Simulation summary

crystal  symmetry  system  method  remark  result
CrCo₂Ge Heusler alloy  -  (110) surface, 6.0 Å slab  GGA-PBEsol  -  magnetic moment 0.56 μ_B/atom
Pd3 S1 Se1 Tl2  #160  -  LDA  doubtful: it includes the strain energy of another functional's geometry  ΔHf -0.36 eV/atom
Ce1 Cs1 Cu1 S3  #63  Th_Ce center, 1 out of 6  SevenNet-0+D3(BJ) (machine-learned potential)  -  energy of substitution -0.65 eV
As3 Ga5 P1 Sb1  #8  -  HSE  -  ΔHf -0.41 eV/atom
P1 Sb2 Y3  #139  (100) surface, 8.4 Å slab  LDA  -  electronic DOS in a window of about ±0.2 eV centered on the Fermi energy 0.285 states/eV per atom
C2 Mo1 V1  #164  (10-10) surface, 12.4 Å slab  r²SCAN+D3(BJ)-ATM  -  calculated band gap Eg 0.00 eV
IrRh3P8  P1  -  v2-sregTM  -  threshold energy for strong absorption (10 per micrometer) 1.445 eV; 589 nm reflectivity 46.83 %; refractive index at a wavelength of 589 nm 5.019; extinction coefficient at 589 nm 1.237; refractive index at a wavelength of 193 nm 1.872; extinction coefficient at 193 nm 2.356
Al3 Ba5 Ga2 Sn1  #187  Cd_Ga center, 1 out of 6  r²SCAN  -  energy of substitution 0.59 eV
Ge1 Sc1 Zn2  #123  In_Ge center, 1 out of 8  r²SCAN  -  electronic DOS in a window of about ±0.4 eV centered on the Fermi energy 0.285 states/eV per atom
Co1 Ge4 La2 Pd3  #99  Y_La center (18-fold site), 1 out of 8  r²SCAN  -  a 4.319 angstrom; c-axis length 9.934 angstrom; mean dopant–neighbour distance over the 18 closest atoms 3.277 angstrom; volume change per atom -0.838 %
Bi1 Ca1 Cl1 O2  #11  (110) surface, 10.2 Å slab  LAK  -  ionization potential (IP) 6.47 eV
InRhF6  C2/m  -  r²SCAN+D3(BJ)  -  calculated largest eigenvalue gap in the neighborhood of the Fermi level 2.166 eV; calculated ε(lowest unoccupied) − ε(highest occupied) 2.166 eV
Pt6Ni5P  Immm  -  HSE  -  calculated band gap Eg 0.00 eV
Al2 As3 B1  #119  (100) surface, 9.4 Å slab  MACE-MPA-0 (machine-learned potential)  -  E_surf 0.51 J m-2
Mg1 Nb2 Rh3  #123  -  r²SCAN  -  cell volume per atom 15.4 Å^3/atom
Hf1 Sb1 Te4  #12  two-dimensional structure, 2L  r²SCAN+D3(BJ)  -  electronic DOS in a window of about ±0.2 eV centered on the Fermi energy 0.365 states/eV per atom